{"formula": "FeI₃", "sg": "P3̄1m, no. 162", "xc": "BEEF-vdW", "volume [A^3/atom]": 39.7}
{"formula": "C12H10Cl2HgN2O4", "sg": "P-1", "case": "at 1.5 GPa", "xc": "DFT-LDA", "theoretical minimum vertical band gap [eV]": 1.727}